Relaxed structures from a DFT study of these cases:
- an N vacancy with added F near the interface of Si3N4 on the polar faces of GaN
- an N vacancy near the interface of Si3N4 on the polar faces of GaN

They can include metastable forms and reference structures, such as a clean host or a free molecule. Learned potentials proposed many of the starting structures, and made any amorphous part.

A periodic cell (Ga75H21N145Si50, charge -1), relaxed in HSE06:
291
Lattice="11.4786 0 0 -0.4415 11.4701 0 -0.2932 -0.2245 23.9293" pbc="T T T"
H 7.188 10.373 0.058
N 10.198 1.216 0.491
N -0.017 6.583 0.566
N 9.154 4.38 0.677
N 6.123 5 0.765
N 2.181 8.852 0.82
N 10.557 9.617 0.8
N 1.715 0.421 0.906
N 7.007 1.964 0.852
N 3.819 2.718 0.883
N 0.748 3.535 0.856
N 3.043 5.771 0.884
N 8.304 7.353 0.936
N 5.271 8.079 0.894
N 4.393 11.095 0.857
N 7.45 10.407 1.042
Ga 8.759 2.485 1.252
Ga 1.762 7.025 1.33
Ga 9.258 10.963 1.328
Ga 0.424 1.659 1.393
Ga 5.686 3.179 1.389
Ga 10.927 4.843 1.413
Ga 7.839 5.558 1.448
Ga 4.743 6.266 1.408
Ga 10.127 7.829 1.36
Ga 0.857 10.169 1.386
Ga 6.58 0.277 1.521
Ga 3.416 0.89 1.453
Ga 2.565 4.079 1.47
Ga 7.008 8.624 1.549
Ga 3.93 9.343 1.483
N 8.81 2.507 3.282
N 10.963 4.827 3.338
N 1.687 7.092 3.334
N 10.107 7.846 3.32
N 9.237 10.937 3.313
N 3.492 0.95 3.416
N 0.367 1.741 3.363
N 5.659 3.27 3.366
N 2.566 4.008 3.416
N 7.878 5.551 3.374
N 4.815 6.323 3.381
N 3.915 9.365 3.41
N 0.824 10.118 3.366
N 6.557 0.204 3.457
N 7.009 8.615 3.462
Ga 1.699 0.449 3.972
Ga 10.101 1.239 3.993
Ga 7.023 2.016 3.957
Ga 3.907 2.741 4.014
Ga 0.803 3.513 3.997
Ga 9.211 4.271 3.978
Ga 6.104 5.037 4.006
Ga 3.022 5.814 3.96
Ga -0.05 6.597 4.001
Ga 8.352 7.334 4.006
Ga 5.235 8.088 4.043
Ga 2.129 8.857 4.006
Ga 10.543 9.644 3.971
Ga 7.477 10.424 4.01
Ga 4.354 11.159 4.051
N 7.015 2.009 5.932
N 9.218 4.288 5.931
N 3.027 5.816 5.931
N 8.348 7.349 5.949
N 10.538 9.652 5.929
N 1.698 0.467 5.951
N 10.102 1.237 5.955
N 3.908 2.758 5.968
N 0.813 3.524 5.952
N 6.122 5.048 5.952
N -0.063 6.586 5.952
N 5.236 8.105 5.979
N 2.138 8.878 5.957
N 7.469 10.421 5.962
N 4.351 11.169 5.994
Ga 6.569 0.224 6.57
Ga 3.455 0.98 6.6
Ga 0.392 1.743 6.607
Ga 8.773 2.507 6.574
Ga 5.676 3.263 6.576
Ga 2.582 4.037 6.582
Ga 10.981 4.795 6.582
Ga 7.888 5.563 6.556
Ga 4.787 6.312 6.577
Ga 1.715 7.089 6.572
Ga 10.107 7.884 6.58
Ga 7.013 8.631 6.557
Ga 3.903 9.38 6.585
Ga 0.82 10.161 6.593
Ga 9.233 10.924 6.591
N 6.559 0.221 8.531
N 8.771 2.519 8.525
N 5.669 3.269 8.527
N 2.583 4.038 8.542
N 10.99 4.798 8.534
N 7.886 5.582 8.498
N 4.793 6.31 8.525
N 1.714 7.093 8.512
N 10.108 7.916 8.529
N 7.009 8.643 8.502
N 3.903 9.374 8.521
N 9.238 10.933 8.545
N 3.459 0.99 8.554
N 0.403 1.752 8.579
N 0.826 10.166 8.558
Ga 7 2.013 9.147
Ga 9.207 4.316 9.13
Ga 6.13 5.046 9.146
Ga -0.061 6.608 9.11
Ga 8.341 7.369 9.109
Ga 5.242 8.102 9.104
Ga 7.464 10.425 9.125
Ga 4.33 11.161 9.136
Ga 1.72 0.461 9.247
Ga 10.104 1.254 9.17
Ga 3.902 2.774 9.2
Ga 0.844 3.536 9.233
Ga 3.023 5.816 9.178
Ga 2.14 8.87 9.168
Ga 10.56 9.688 9.247
N -0.092 6.637 11.022
N 8.34 7.401 11.039
N 5.266 8.085 11.041
N 10.089 1.279 11.11
N 6.996 2.013 11.103
N 9.189 4.356 11.061
N 6.141 5.032 11.097
N 3.022 5.832 11.121
N 2.153 8.839 11.104
N 7.466 10.438 11.081
N 4.304 11.117 11.072
N 1.737 0.451 11.214
N 3.903 2.791 11.155
N 0.843 3.561 11.233
N 10.569 9.745 11.263
Ga 6.508 0.208 11.611
Ga 7.008 8.645 11.61
Ga 8.776 2.571 11.694
Ga 5.671 3.265 11.745
Ga 10.955 4.877 11.659
Ga 7.87 5.648 11.72
Ga 4.806 6.31 11.701
Ga 1.648 7.062 11.727
Ga 10.096 7.916 11.728
Ga 3.926 9.311 11.69
Ga 3.509 0.983 11.827
Ga 0.385 1.735 11.827
Ga 9.18 11.022 11.797
Ga 2.623 4.092 11.931
Ga 0.942 10.124 11.942
H 3.821 1.097 13.387
H 0.276 1.517 13.37
N 6.373 0.074 13.474
N 8.877 2.895 13.562
N 10.74 5.182 13.587
N 5.064 6.22 13.589
N 1.324 7.113 13.624
N 9.98 7.84 13.625
N 4.034 8.738 13.637
N 7.029 8.653 13.597
N 8.053 5.838 13.653
N 5.657 3.207 13.827
N 2.987 4.356 13.801
N 1.613 9.829 13.778
N 8.65 11.33 13.843
H 6.622 3.501 14.014
H -0.067 4.524 14.019
Si 9.097 4.554 14.092
H 4.117 9.654 14.092
Si 8.399 7.488 14.193
Si 7.073 10.459 14.178
Si -0.259 6.825 14.268
Si 5.41 7.736 14.306
Si 2.338 8.308 14.299
Si 4.578 4.756 14.36
H 9.412 10.87 14.365
Si 5.841 1.415 14.484
H 0.583 2.655 14.463
Si 8.887 1.582 14.707
N 0.618 3.413 15.145
Si 1.341 10.581 15.247
Si 2.208 4.024 15.312
N 1.806 0.793 15.544
N 7.327 1.529 15.461
N 9.218 4.234 15.737
N 4.938 0.695 15.813
N 10.271 1.7 15.773
N -0.324 10.5 15.795
N 3.395 2.922 15.933
N 5.59 7.841 15.92
N 2.732 7.88 15.943
N 8.389 7.904 15.859
N 6.859 10.331 15.859
N -0.445 6.777 16.014
Si 10.657 3.371 16.13
N 4.587 5.124 16.08
Si 0.138 0.725 16.266
Si 3.295 1.299 16.278
H 9.103 5.003 16.387
N 1.937 5.358 16.397
Si 6.611 0.319 16.506
Si 6.911 8.674 16.462
Si 3.377 6.35 16.626
Si 9.735 7.597 16.873
Si 2.605 9.318 16.967
Si 4.394 3.671 17.094
Si 0.465 5.749 17.187
H 6.509 2.691 17.292
Si -0.221 10.18 17.474
N 11.033 4.167 17.584
N 5.618 2.637 17.781
H 6.698 6.15 17.82
N 2.88 1.291 17.933
N 10.203 8.934 17.867
N -0.094 0.376 17.981
N 9.308 6.411 18.05
N 7.121 8.959 18.132
N 1.354 9.911 18.053
N 7.032 0.396 18.172
H 2.524 0.41 18.273
N 3.76 6.638 18.3
N 3.335 3.975 18.396
N 0.537 6.727 18.655
Si 7.815 6.026 18.777
Si 3.632 8.267 18.872
Si 7.421 10.519 18.866
Si 9.932 3.866 18.974
Si 5.874 1.377 19.126
N 9.602 2.195 19.13
Si 2.68 2.557 19.06
H 8.61 2.089 19.304
N 8.204 4.431 19.287
Si 10.48 6.459 19.348
Si 10.426 0.711 19.405
Si 3.763 5.274 19.406
N 9.013 10.743 19.425
Si 9.936 9.237 19.542
Si 6.539 8.307 19.633
Si 1.405 9.968 19.813
N 5.061 0.025 19.891
N 1.181 2.821 19.948
N 4.904 8.495 19.939
N 2.292 8.479 19.957
N 10.778 4.899 20.05
N 5.263 4.691 20.174
N 7.351 6.924 20.226
Si 1.499 7.018 20.184
N 3.691 2.142 20.349
N 2.299 5.498 20.349
N 9.788 7.711 20.272
N 6.412 2.404 20.433
Si 6.966 4.041 20.401
N -0.175 9.792 20.373
N 6.829 9.892 20.357
N 2.117 0.121 20.453
Si 0.91 4.424 20.605
Si 5.017 10.026 20.849
Si 4.867 3.139 20.912
Si 3.752 0.4 20.964
H -0.409 10.561 21.005
Si 1.166 1.434 21.069
N 11.016 0.843 21.177
Si 8.629 7.336 21.458
H 0.138 8.168 21.583
N 0.549 7.239 21.667
N 3.505 10.178 21.717
Si 7.446 10.117 21.963
N 7.284 4.306 22.144
N 8.483 0.29 22.175
N 0.613 4.722 22.322
N 9.439 5.969 22.371
N 8.296 8.714 22.358
H 7.659 0.785 22.519
Si 9.872 1.224 22.518
N 10.067 2.97 22.547
N 4.503 3.615 22.513
H 5.423 6.127 22.542
N 5.811 10.276 22.515
N 4.138 0.974 22.583
N 1.65 2.221 22.56
Si -0.295 6.134 22.686
Si 8.895 4.338 22.818
Si 5.739 4.74 22.939
Si 4.291 10.914 23.043
Si 3.398 2.387 23.081
Si 0.333 3.258 23.064
H 1.946 8.661 23.729
H 10.176 9.366 23.711
H 5.014 7.903 23.806
H 7.983 7.291 23.855

A periodic cell (Ga75H21N145Si50, charge -2, net moment 1 μB), relaxed in HSE06:
291
Lattice="11.4786 0 0 -0.4415 11.4701 0 -0.2932 -0.2245 23.9293" pbc="T T T"
H 7.187 10.371 0.053
N 10.201 1.213 0.478
N -0.016 6.582 0.557
N 9.152 4.38 0.668
N 7.006 1.963 0.837
N 6.123 4.999 0.76
N 2.181 8.852 0.813
N 10.557 9.615 0.792
N 1.715 0.419 0.893
N 3.818 2.717 0.878
N 0.747 3.534 0.85
N 3.043 5.77 0.871
N 8.303 7.354 0.928
N 5.27 8.077 0.887
N 4.393 11.094 0.851
N 7.45 10.406 1.035
Ga 8.757 2.483 1.253
Ga 1.763 7.024 1.329
Ga 9.259 10.962 1.327
Ga 0.425 1.656 1.391
Ga 5.687 3.176 1.391
Ga 10.925 4.842 1.412
Ga 7.839 5.559 1.447
Ga 4.741 6.265 1.408
Ga 10.128 7.828 1.359
Ga 0.857 10.168 1.384
Ga 6.581 0.278 1.52
Ga 3.414 0.888 1.455
Ga 2.564 4.081 1.469
Ga 7.006 8.623 1.548
Ga 3.929 9.342 1.481
N 8.808 2.507 3.275
N 10.963 4.826 3.333
N 1.687 7.092 3.327
N 10.107 7.846 3.315
N 9.238 10.937 3.307
N 3.491 0.949 3.412
N 0.367 1.74 3.357
N 5.659 3.269 3.362
N 2.566 4.008 3.411
N 7.877 5.552 3.369
N 4.813 6.322 3.377
N 3.915 9.365 3.405
N 0.824 10.117 3.361
N 6.557 0.205 3.452
N 7.007 8.616 3.457
Ga 1.698 0.448 3.976
Ga 10.1 1.24 3.991
Ga 7.024 2.016 3.962
Ga 3.906 2.741 4.015
Ga 0.802 3.512 3.998
Ga 9.21 4.271 3.979
Ga 6.104 5.036 4.007
Ga 3.02 5.813 3.964
Ga -0.051 6.596 4
Ga 8.352 7.335 4.007
Ga 5.234 8.087 4.044
Ga 2.129 8.856 4.006
Ga 10.542 9.644 3.972
Ga 7.477 10.424 4.011
Ga 4.354 11.158 4.052
N 7.015 2.009 5.933
N 9.218 4.288 5.931
N 3.028 5.815 5.932
N -0.061 6.585 5.949
N 8.348 7.349 5.948
N 10.54 9.651 5.929
N 1.699 0.467 5.95
N 10.102 1.237 5.952
N 3.909 2.758 5.968
N 0.815 3.523 5.952
N 6.122 5.048 5.952
N 5.237 8.105 5.979
N 2.14 8.877 5.956
N 7.469 10.42 5.962
N 4.351 11.169 5.993
Ga 6.57 0.224 6.574
Ga 3.456 0.98 6.603
Ga 0.392 1.743 6.61
Ga 8.774 2.507 6.576
Ga 5.676 3.263 6.58
Ga 2.582 4.036 6.586
Ga 10.982 4.795 6.584
Ga 7.89 5.563 6.559
Ga 4.788 6.312 6.58
Ga 1.715 7.089 6.574
Ga 10.108 7.882 6.581
Ga 7.014 8.631 6.56
Ga 3.903 9.38 6.587
Ga 0.821 10.161 6.597
Ga 9.234 10.924 6.592
N 6.558 0.222 8.537
N 8.771 2.52 8.529
N 5.668 3.27 8.533
N 2.583 4.039 8.548
N 10.991 4.799 8.539
N 7.886 5.583 8.503
N 4.793 6.312 8.529
N 1.715 7.093 8.516
N 10.108 7.916 8.531
N 7.009 8.643 8.507
N 3.903 9.376 8.525
N 9.239 10.935 8.549
N 3.46 0.991 8.559
N 0.405 1.752 8.584
N 0.829 10.168 8.563
Ga 7 2.013 9.15
Ga 9.207 4.316 9.132
Ga 6.13 5.047 9.148
Ga -0.061 6.609 9.111
Ga 8.342 7.37 9.111
Ga 5.242 8.104 9.107
Ga 7.465 10.427 9.127
Ga 4.33 11.162 9.139
Ga 10.105 1.255 9.173
Ga 3.902 2.775 9.204
Ga 0.844 3.536 9.237
Ga 3.023 5.817 9.18
Ga 2.14 8.871 9.171
Ga 10.561 9.688 9.248
Ga 1.721 0.464 9.254
N -0.091 6.637 11.027
N 8.341 7.401 11.045
N 5.268 8.085 11.047
N 10.092 1.28 11.117
N 6.997 2.014 11.11
N 9.19 4.357 11.068
N 6.142 5.033 11.103
N 3.023 5.832 11.127
N 2.155 8.839 11.11
N 7.469 10.438 11.088
N 4.305 11.117 11.079
N 1.745 0.455 11.228
N 3.905 2.792 11.162
N 0.845 3.561 11.242
N 10.574 9.746 11.27
Ga 6.51 0.207 11.611
Ga 7.01 8.645 11.61
Ga 8.777 2.572 11.696
Ga 5.674 3.268 11.746
Ga 10.956 4.877 11.658
Ga 7.871 5.649 11.721
Ga 4.807 6.31 11.702
Ga 1.649 7.063 11.729
Ga 10.098 7.919 11.727
Ga 3.928 9.311 11.691
Ga 3.517 0.986 11.832
Ga 0.387 1.735 11.833
Ga 9.184 11.021 11.797
Ga 2.623 4.093 11.931
Ga 0.943 10.125 11.944
H 3.869 1.112 13.397
H 0.274 1.528 13.379
N 6.37 0.07 13.477
N 8.876 2.896 13.568
N 10.738 5.184 13.591
N 5.064 6.22 13.594
N 1.325 7.112 13.631
N 9.98 7.841 13.629
N 4.034 8.735 13.644
N 7.028 8.652 13.604
N 8.052 5.839 13.659
N 5.654 3.211 13.836
N 2.988 4.357 13.807
N 1.617 9.826 13.786
N 8.644 11.335 13.856
H 6.621 3.5 14.023
H -0.068 4.526 14.018
Si 9.095 4.555 14.093
H 4.117 9.653 14.095
Si 8.4 7.489 14.193
Si 7.072 10.459 14.179
Si -0.259 6.826 14.268
Si 5.411 7.735 14.308
Si 2.339 8.306 14.304
Si 4.579 4.755 14.361
H 9.409 10.876 14.373
Si 5.826 1.412 14.478
H 0.579 2.658 14.46
Si 8.879 1.581 14.71
N 0.618 3.41 15.149
Si 2.208 4.024 15.313
Si 1.34 10.578 15.251
N 1.803 0.791 15.544
N 7.316 1.531 15.461
N 9.217 4.236 15.741
N 4.933 0.69 15.817
N 10.266 1.701 15.778
N -0.326 10.5 15.798
N 3.391 2.919 15.937
N 5.591 7.837 15.925
N 2.733 7.88 15.95
N 8.39 7.906 15.862
N 6.854 10.33 15.861
N -0.445 6.777 16.017
Si 10.655 3.37 16.129
N 4.587 5.122 16.084
Si 0.135 0.725 16.264
Si 3.291 1.295 16.279
H 9.107 5.008 16.388
N 1.937 5.357 16.399
Si 6.605 0.318 16.503
Si 6.911 8.673 16.461
Si 3.378 6.35 16.627
Si 9.736 7.598 16.873
Si 2.61 9.322 16.969
Si 4.392 3.67 17.093
Si 0.465 5.75 17.186
H 6.5 2.678 17.277
Si -0.219 10.181 17.476
N 11.034 4.167 17.583
N 5.617 2.636 17.78
H 6.699 6.15 17.817
N 2.875 1.289 17.932
N 10.204 8.934 17.869
N -0.094 0.377 17.981
N 9.309 6.412 18.05
N 7.122 8.959 18.132
N 1.355 9.91 18.056
N 7.031 0.396 18.169
H 2.518 0.408 18.274
N 3.761 6.637 18.302
N 3.334 3.974 18.395
N 0.538 6.727 18.654
Si 7.815 6.026 18.775
Si 3.632 8.266 18.873
Si 7.421 10.521 18.863
Si 9.931 3.867 18.971
Si 5.871 1.377 19.123
N 9.6 2.195 19.126
Si 2.678 2.555 19.058
H 8.609 2.09 19.302
N 8.204 4.431 19.284
Si 10.481 6.459 19.347
Si 10.426 0.712 19.404
Si 3.763 5.272 19.404
N 9.013 10.743 19.422
Si 9.936 9.238 19.542
Si 6.539 8.309 19.632
Si 1.405 9.967 19.814
N 5.06 0.024 19.886
N 1.181 2.82 19.944
N 4.904 8.494 19.939
N 10.777 4.898 20.047
N 2.292 8.477 19.958
N 5.263 4.689 20.169
N 7.35 6.925 20.223
Si 1.498 7.016 20.182
N 3.694 2.14 20.341
N 2.298 5.496 20.348
N 9.788 7.711 20.269
N 6.412 2.403 20.43
Si 6.965 4.04 20.399
N -0.175 9.792 20.375
N 6.829 9.894 20.353
N 2.116 0.121 20.451
Si 0.909 4.422 20.604
Si 5.017 10.027 20.848
Si 4.867 3.138 20.91
Si 3.751 0.4 20.961
H -0.41 10.563 21.003
Si 1.164 1.434 21.067
N 11.016 0.842 21.171
Si 8.63 7.335 21.456
H 0.14 8.166 21.581
N 0.548 7.236 21.662
N 3.503 10.179 21.713
Si 7.445 10.121 21.959
N 7.283 4.306 22.138
N 8.482 0.293 22.167
N 0.611 4.721 22.317
N 8.295 8.718 22.349
N 9.438 5.968 22.363
H 7.66 0.787 22.521
Si 9.873 1.222 22.52
N 10.066 2.97 22.538
N 4.501 3.616 22.507
H 5.423 6.124 22.534
N 5.809 10.277 22.507
N 4.139 0.976 22.576
N 1.65 2.222 22.553
Si -0.296 6.133 22.685
Si 8.894 4.337 22.815
Si 5.739 4.738 22.939
Si 4.289 10.915 23.041
Si 3.397 2.387 23.081
Si 0.331 3.256 23.062
H 1.947 8.662 23.722
H 10.179 9.366 23.703
H 7.981 7.29 23.848
H 5.012 7.901 23.799

A periodic cell (Ga75H21N146Si50), relaxed in r2SCAN:
292
Lattice="11.4786 0 0 -0.4415 11.4701 0 -0.2932 -0.2245 23.9293" pbc="T T T"
H 7.201 10.347 0.039
N 10.168 1.25 0.464
N 0.024 6.638 0.535
N 9.166 4.418 0.675
N 6.992 1.988 0.81
N 0.751 3.582 0.849
N 6.132 5.014 0.75
N 2.17 8.874 0.833
N 10.542 9.652 0.781
N 4.314 11.12 0.831
N 1.691 0.45 0.851
N 3.83 2.735 0.861
N 3.052 5.791 0.861
N 8.303 7.377 0.927
N 5.262 8.101 0.886
N 7.415 10.428 1.023
Ga 8.739 2.517 1.25
Ga 10.133 7.857 1.339
Ga 9.233 10.988 1.312
Ga 0.404 1.692 1.369
Ga 5.691 3.201 1.398
Ga 10.934 4.891 1.412
Ga 4.749 6.284 1.4
Ga 1.778 7.045 1.351
Ga 0.843 10.199 1.382
Ga 6.534 0.301 1.471
Ga 3.373 0.922 1.472
Ga 2.573 4.106 1.468
Ga 7.843 5.583 1.451
Ga 3.918 9.356 1.497
Ga 6.997 8.636 1.552
N 0.358 1.756 3.344
N 8.799 2.521 3.271
N 10.963 4.848 3.335
N 1.691 7.104 3.343
N 10.108 7.861 3.305
N 9.224 10.952 3.296
N 6.539 0.217 3.419
N 3.474 0.965 3.418
N 5.655 3.281 3.364
N 2.568 4.02 3.41
N 7.876 5.566 3.374
N 4.815 6.334 3.376
N 3.912 9.378 3.417
N 0.818 10.137 3.359
N 7.004 8.629 3.46
Ga 1.682 0.464 3.986
Ga 10.092 1.252 3.987
Ga 7.015 2.019 3.956
Ga 3.903 2.754 4.023
Ga 0.8 3.526 3.993
Ga 9.209 4.284 3.977
Ga 6.104 5.048 4.011
Ga 3.025 5.824 3.972
Ga -0.052 6.615 4.008
Ga 8.354 7.35 4.006
Ga 2.123 8.874 4.013
Ga 10.533 9.66 3.966
Ga 7.461 10.442 4.002
Ga 5.233 8.097 4.051
Ga 4.347 11.172 4.054
N 7.013 2.005 5.929
N 0.811 3.523 5.949
N 9.217 4.288 5.931
N 3.027 5.817 5.941
N 10.533 9.656 5.928
N 1.69 0.468 5.958
N 10.096 1.237 5.952
N 3.907 2.757 5.974
N 6.122 5.047 5.956
N -0.063 6.592 5.959
N 8.349 7.354 5.951
N 5.234 8.108 5.988
N 2.136 8.884 5.964
N 7.462 10.426 5.956
N 4.348 11.171 5.997
Ga 6.566 0.225 6.584
Ga 3.451 0.978 6.609
Ga 0.383 1.743 6.615
Ga 8.768 2.506 6.581
Ga 5.678 3.258 6.585
Ga 2.579 4.034 6.589
Ga 10.981 4.797 6.584
Ga 7.89 5.565 6.559
Ga 4.79 6.31 6.586
Ga 1.716 7.094 6.581
Ga 10.107 7.888 6.591
Ga 7.014 8.636 6.564
Ga 3.901 9.383 6.6
Ga 0.814 10.159 6.605
Ga 9.225 10.924 6.598
N 6.559 0.211 8.546
N 8.769 2.509 8.536
N 5.674 3.249 8.536
N 2.581 4.023 8.548
N 10.993 4.791 8.539
N 7.89 5.576 8.502
N 4.8 6.297 8.534
N 1.723 7.091 8.527
N 10.114 7.911 8.545
N 7.013 8.638 8.513
N 3.904 9.367 8.544
N 3.454 0.973 8.562
N 0.396 1.734 8.588
N 0.825 10.15 8.573
N 9.231 10.92 8.56
Ga 9.209 4.307 9.136
Ga -0.053 6.599 9.118
Ga 8.344 7.362 9.116
Ga 5.249 8.09 9.109
Ga 10.095 1.238 9.19
Ga 7.003 1.995 9.178
Ga 3.905 2.755 9.205
Ga 0.838 3.517 9.234
Ga 6.138 5.026 9.151
Ga 3.026 5.802 9.175
Ga 2.142 8.865 9.197
Ga 7.457 10.419 9.159
Ga 4.333 11.158 9.158
Ga 1.715 0.444 9.26
Ga 10.559 9.686 9.268
N -0.066 6.623 11.036
N 10.075 1.248 11.13
N 7.006 1.979 11.143
N 9.195 4.348 11.068
N 6.153 4.997 11.103
N 3.028 5.801 11.12
N 8.355 7.388 11.051
N 5.281 8.058 11.053
N 7.451 10.42 11.128
N 4.305 11.112 11.096
N 1.725 0.413 11.228
N 3.904 2.753 11.151
N 0.83 3.521 11.237
N 2.168 8.827 11.16
N 10.578 9.738 11.304
Ga 7.021 8.622 11.629
Ga 6.494 0.194 11.693
Ga 8.786 2.563 11.723
Ga 10.963 4.859 11.662
Ga 7.874 5.633 11.726
Ga 4.815 6.272 11.679
Ga 10.118 7.9 11.723
Ga 3.96 9.303 11.69
Ga 0.368 1.693 11.839
Ga 5.671 3.222 11.773
Ga 1.675 7.031 11.751
Ga 3.485 0.963 11.861
Ga 2.614 4.044 11.896
Ga 9.16 11.004 11.858
Ga 0.956 10.099 11.989
H 3.616 1.021 13.417
H 0.249 1.416 13.37
N 6.251 -0.037 13.558
N 8.952 2.912 13.574
N 10.767 5.194 13.592
N 5.066 6.16 13.579
N 10.047 7.85 13.627
N 8.081 5.86 13.665
N 1.401 7.062 13.662
N 7.042 8.58 13.652
N 4.119 8.723 13.66
N 5.596 3.152 13.813
N 2.963 4.269 13.766
N 8.563 11.308 13.912
H -0.055 4.506 14.005
N 1.664 9.725 13.993
H 6.563 3.388 14.066
Si 9.115 4.564 14.095
H 4.211 9.669 14.06
Si 8.478 7.487 14.19
Si 5.485 7.662 14.24
Si 4.584 4.638 14.282
Si -0.201 6.817 14.265
Si 7.007 10.45 14.271
H 0.42 2.552 14.398
Si 2.47 8.207 14.35
H 9.341 10.879 14.45
Si 5.856 1.266 14.677
Si 8.763 1.627 14.759
N 0.538 3.301 15.082
Si 2.149 3.843 15.219
Si 1.051 10.499 15.318
N 7.269 1.62 15.465
N 1.638 0.709 15.571
N 9.221 4.292 15.748
N 10.824 10.528 15.726
N 3.101 7.573 15.843
N 4.733 0.481 15.882
N 10.137 1.72 15.882
N 3.341 2.797 15.918
N 5.764 7.705 15.942
N 8.522 7.929 15.878
N 6.647 10.176 15.907
N 4.616 4.945 15.992
N -0.381 6.797 16.019
Si 10.614 3.37 16.135
Si -0.035 0.716 16.275
Si 3.12 1.204 16.307
N 1.831 5.17 16.315
H 9.09 5.058 16.395
Si 3.285 5.97 16.526
Si 7.097 8.616 16.527
Si 9.842 7.601 16.934
Si 4.411 7.981 16.932
Si 5.384 10.945 16.859
Si 4.433 3.537 17.032
N 1.447 9.832 16.976
H 6.329 2.217 17.066
Si 0.45 5.702 17.163
N 4.237 9.618 17.447
Si -0.24 10.127 17.36
N 11.049 4.163 17.58
N 5.585 2.458 17.741
H 6.789 6.09 17.833
N -0.021 0.273 18.025
N 2.668 1.314 17.967
N 3.939 6.667 18
N 10.358 8.901 18.004
N 9.381 6.437 18.094
Si 2.647 9.473 18.06
N 6.846 0.147 18.171
H 1.906 0.7 18.241
N 7.109 8.819 18.2
N 3.425 4.075 18.319
H 8.771 2.049 18.558
N 0.604 6.734 18.593
Si 7.887 6.027 18.813
Si 7.405 10.405 18.917
Si 2.673 2.696 18.989
Si 10.004 3.868 19.003
Si 5.869 1.287 19.128
N 9.648 2.172 19.063
N 8.303 4.418 19.282
Si 3.95 5.441 19.297
Si 10.414 0.686 19.418
Si 10.557 6.504 19.382
N 2.077 8.879 19.545
N 9.034 10.695 19.484
Si 10.117 9.295 19.708
Si 6.405 8.2 19.782
N 4.925 -0.073 19.935
N 1.249 2.955 19.958
N 10.866 4.937 20.045
Si 1.64 7.19 19.98
N 5.393 4.73 20.081
N 3.778 2.271 20.2
N 2.453 5.678 20.223
N 4.803 8.203 20.203
N 7.431 6.896 20.257
N 9.879 7.753 20.336
N 6.433 2.372 20.403
Si 7.083 3.983 20.381
N 6.728 9.852 20.36
N 2.109 0.29 20.572
Si 1.034 4.579 20.587
Si 3.746 0.698 20.848
Si 4.937 3.239 20.838
Si 4.812 9.792 20.831
N -0.077 9.862 20.773
Si 1.672 10.06 20.818
Si 1.117 1.583 21.09
N 10.978 0.944 21.153
H -0.453 10.703 21.23
Si 8.65 7.378 21.476
H 0.186 8.191 21.51
N 0.711 7.314 21.554
N 3.118 9.933 21.822
Si 7.283 10.125 21.954
N 7.341 4.292 22.13
N 8.382 0.305 22.186
N 0.722 4.804 22.303
N 9.519 6.021 22.358
N 8.205 8.751 22.358
N 5.555 10.22 22.442
H 7.569 0.85 22.495
N 4.092 0.963 22.509
Si 9.8 1.27 22.516
N 10.101 3.032 22.532
N 4.538 3.624 22.454
H 5.477 6.128 22.498
N 1.665 2.306 22.562
Si -0.19 6.219 22.642
Si 8.943 4.393 22.817
Si 5.785 4.75 22.925
Si 4.072 10.858 23.016
Si 3.418 2.417 23.071
Si 0.36 3.347 23.059
H 1.954 8.659 23.741
H 10.174 9.408 23.689
H 7.959 7.323 23.846
H 5.002 7.935 23.795
